Formula, Space group, Case, Method, Remark, Result
V_O + N near the Al₂O₃/Al₀.₂₅Ga₀.₇₅N(0001) interface, -, depth 0.8 Å in a-Al₂O₃ from interface 1 with the Ga face (0001) of Al₀.₂₅Ga₀.₇₅N, DFT-r2SCAN, one site in one model; not checked against measurements, energy gain on capture of a free N atom (positive if bound) without change of the charge state +1 4.08 eV; energy gain on capture of a free N atom (positive if bound) without change of the charge state 0 5.21 eV; binding energy with respect to free atomic nitrogen for a Fermi level at the Al₀.₂₅Ga₀.₇₅N conduction-band edge (positive means favourable) 6.21 eV
cubic gold (Au), Fm3̄m, K on a lattice site, optB86b-vdW on r2SCAN geometries, not checked against measurements, "dissolution energy of K, referenced to bulk K 0.57 eV"
a single Ti adatom on monolayer MoTe2, -, unreacted with the surface, DFT-PBEsol, the same calculation in r2SCAN+rVV10 missed its lab check, "−E_ads, relative to the free atom (positive for stable adsorption) 2.38 eV"
Si₃N₄ on (111)-oriented Si, -, N atom (bonded to 1 H at 1.02 Å and 2 Si at 1.71 to 1.76 Å; 2.9 Å from the defect's centre; 5.6 Å into the amorphous Si3N4 from the other interface) at an N vacancy (charge +1; 3.6 Å into the amorphous Si3N4 from the interface) in a stack, r2SCAN ΔSCF on HSE06 geometries, atoms' shifts narrowly missed their lab check; one small model of the interface; atoms move off their sites, defect-induced shift in the N 1s binding energy of the same atom 1.04 eV
monoclinic ZrO2, P21/c, "Ge on Zr's site next to Nb on Zr's site, in its lowest form at each charge", DFT-r2SCAN, not checked against measurements, "lowest eigenvalue of the elastic dipole tensor in charge state +1, with the Fermi level at the VBM (positive for lattice expansion) -20.4 eV; intermediate principal value of the elastic dipole tensor (positive = expansive) for charge state +1, Fermi level at the VBM -11.5 eV; highest principal component of the elastic dipole tensor, P_max (charge state +1, Fermi level at the valence band maximum, positive for expansion of the host) -1.8 eV"
α-phase Ga₂O₃ (space group R-3c) with 6.25% of the Ga atoms replaced by Nb (2.6×10²¹ cm⁻³), -, "periodically repeated neutral dopants, lattice constants fixed at the undoped r2SCAN values, no SOC", DFT-r2SCAN, "not checked against measurements; dopant states pin the Fermi level, so the carrier count is an estimate", dopant-induced VB edge shift (host-core reference) -0.086 eV; band-unfolding weight of the VBM state 94 %; Nb-projected weight of the valence-band edge 0.2 %; energy of the minority-spin valence band edge relative to the majority-spin edge 0.014 eV; ΔEC on doping (host-core aligned) 0.211 eV; CBM spectral weight 93 %
glassy GeSe₂, -, "reaction Se-Se + CH3OH → Se-OCH3 + H-Se of one molecule with one Se-Se bond, at one 2.36 Å bond picked for a low transition state, with the attacked Se bonded to 1 Ge and 1 Se, and the leaving Se to 1 Se and 1 Ge at an angle of 101° to the bond", PBE0-D3(BJ) on r2SCAN+rVV10 geometries, not checked against measurements; a learned potential made the glass, energy of the unreacted molecule adjacent to the bond vs. the isolated molecule and guest-free glass -0.32 eV
fluorinated β-Ga₂O₃(010) with 11.6 F/nm², -, "ligand transfer F* + NbCl5 → Cl* + NbFCl4, which hands Cl to a top Ga atom (originally bonded to 3 F and 2 O), 1.37 nm^2 surface supercell", rev-vdW-DF2//r2SCAN+rVV10, "not checked against measurements; the ligand ends on another atom; the surface is metastable, as it has a lower form", "ΔE_reaction, most strongly bound state found to noninteracting products 1.66 eV"